Simulation summary

Ir3Pt (P63/mmc), (0001) surface, 6.7 Å film
functional: PBEsol
mean distance to the nearest neighbour: 2.692 Å
distance between the film's outermost nuclei: 4.481 Å
shortest distance between two atoms: 2.685 Å

Ta<sub>2</sub>PdS<sub>6</sub> (#12), 2D sheet, 1 ML
functional: PBE+D3(BJ)
mean distance to the nearest neighbour: 2.409 Å
height between the outermost atoms: 3.684 Å
lattice constant a: 3.250 Å
lattice constant b: 18.13 Å

Au<sub>2</sub>O<sub>3</sub>(010) (#43), 6.4 Å thick
functional: PBEsol
mean distance to the nearest neighbour: 1.965 Å
distance between the film's outermost nuclei: 5.175 Å
shortest distance between two atoms: 1.945 Å

AlN, 2D sheet
functional: PBE
mean distance to the nearest neighbour: 1.805 Å
height between the outermost atoms: 0.000 Å
mean distance from Al to its 3 nearest neighbours: 1.805 Å